First-principles data

carbon diffusion along the (11-23)[1-100] symmetric tilt grain boundary in hexagonal close-packed ruthenium by RPBE (remark: the same calculation in r2SCAN missed its lab check) → Em(C_i) along [1-100] 0.40 eV, Em(C_i) along [11-2-2] 0.92 eV
volume diffusion of carbon in copper by rev-vdW-DF2 (remark: the same calculation in r2SCAN missed its lab check) → diffusion barrier of interstitial C 1.08 eV